Calculated properties

Crystal & System & Theory & Remark & ¹¹⁵In isotropic hyperfine coupling constant [MHz] & A$_{min}$(¹¹⁵In) (hyperfine principal value of smallest magnitude) [MHz] & ¹¹⁵In A-tensor principal value (middle by absolute value) [MHz] & Principal value of A(¹¹⁵In) with the largest magnitude [MHz] \\
\hline
low-density amorphous structure of InGaZnO$_4$ at 5.24 grams per cubic centimetre & In atom (neighbours O at 2.08, 2.09, 2.13, 2.24, 2.38 and 2.64 Å; nearest metal Zn at 2.85 Å; 5.76 Å from the defect) at an O vacancy holding one H (charge 0; as H on metal; the missing O was bonded to 1 In, 1 Ga and 1 Zn; nearest metals Ga at 1.9 Å, Zn at 2.3 Å, In at 2.3 Å, Zn at 2.7 Å and In at 3.2 Å) & LAK on r2SCAN geometries & not checked against measurements; a learned potential made the glass; it may ionize in a larger cell; the isotropic part lacks core polarization; this form is never the stable one in HSE06 & 53.3 & 52.7 & 52.8 & 54.4 \\
amorphous In-Ga-Zn oxide (In:Ga:Zn = 1:1:2) & In atom (neighbours O at 2.09, 2.15, 2.18, 2.25 and 2.28 Å; nearest metal Zn at 2.80 Å; 2.13 Å from the defect) at an O vacancy (charge +1; the missing O was bonded to 1 In, 1 Ga and 2 Zn; nearest metals Ga at 1.9 Å, Zn at 1.9 Å, In at 2.1 Å, Zn at 2.4 Å and In at 3.3 Å) & r2SCAN meta-GGA & not checked against measurements; a learned potential made the glass; it may ionize in a larger cell; this method's Ga and In couplings were 30 to 70% too small in two measured radicals; the isotropic part lacks core polarization; this form is never the stable one in HSE06 & 202 & 182 & 185 & 238 \\
amorphous In-Ga-Zn oxide (In:Ga:Zn = 2:1:1) & In atom (neighbours O at 2.12, 2.22, 2.23, 2.26, 2.31 and 2.31 Å; nearest metal Zn at 3.17 Å; 4.57 Å from the defect) at an O vacancy (charge +1; the missing O was bonded to 3 In and 1 Ga; nearest metals In at 1.9 Å, In at 2.0 Å, Ga at 2.4 Å, In at 2.8 Å and Zn at 3.3 Å) & LAK on r2SCAN geometries & not checked against measurements; a learned potential made the glass; it may ionize in a larger cell; the isotropic part lacks core polarization; this form is never the stable one in HSE06 & 134 & 131 & 132 & 140 \\
amorphous InGaZnO_x (In/Ga/Zn molar ratio 1/2/1) & In atom (neighbours O at 2.07, 2.11, 2.13, 2.16 and 2.20 Å; nearest metal Zn at 2.97 Å; 4.69 Å from the defect) at an O vacancy (charge +1; the missing O was bonded to 2 Ga and 1 Zn; nearest metals Zn at 1.8 Å, Ga at 1.8 Å, Ga at 2.9 Å, Ga at 3.2 Å and Ga at 3.2 Å) & r2SCAN meta-GGA & not checked against measurements; a learned potential made the glass; this method's Ga and In couplings were 30 to 70% too small in two measured radicals; the isotropic part lacks core polarization; this form is never the stable one in HSE06 & 56.7 & 53.5 & 53.9 & 62.6 \\